Crystal  Space group  Case  Functional  Remark  Result
Ag2HgSiSeTe3  Cm  Cm order with 50% unlike pairs  DFT (LDA)  doubtful: it includes the strain energy of another functional's geometry  formation energy 0.0 eV/atom
thallium monofluoride  Fm-3m, cubic  -  hybrid DFT (HSE06)  -  theoretical smallest direct gap 2.985 eV
YTiGe  P4/nmm  -  hybrid DFT (HSE06)  -  elastic constant C33 146.4 GPa; elastic constant C44 62.62 GPa; Poisson's ratio (Hill average) 0.248; longitudinal speed of sound in a polycrystal 5.528 km/s; transverse speed of sound in a polycrystal 3.201 km/s; elastic Debye temperature 384.0 K
W3VS6Se2  P3m1  at 1 GPa  rVV10  -  density of states within about 0.4 eV of the Fermi level 0.145 states/eV per atom; spin polarisation near the Fermi level -27.16 %; largest spin moment on one atom 0.705 μB
ordered Ta8Al0.5Ga0.5  C2/m, monoclinic  P = 5 GPa  DFT (r2SCAN)  -  longest distance from Al to its first shell of neighbours 3.385 Å; change in volume -2.414 %
C4H12AuN2O6  C2/c, monoclinic  in the C4H12CuN2O6 lattice  r2SCAN+D3(BJ)  -  theoretical band gap 0.0 eV
ordered LaAl0.75In0.25  C2/m, monoclinic  -  DFT-PBEsol  -  density of states within about 0.2 eV of the Fermi level 0.547 states/eV per atom; shear modulus (Hill average) 33.76 GPa; Young's modulus (Hill average) 84.38 GPa; Poisson's ratio (Hill average) 0.250; longitudinal speed of sound in a polycrystal 4.127 km/s; transverse speed of sound in a polycrystal 2.384 km/s
AlGaPt2Sr  I-4m2, tetragonal  -  DFT-PBEsol  -  density of states within about 0.2 eV of the Fermi level 0.463 states/eV per atom; shear modulus (Hill average) 27.19 GPa; Young's modulus (Hill average) 74.99 GPa; elastic constant C11 125.2 GPa; elastic constant C12 83.61 GPa; elastic constant C13 93.50 GPa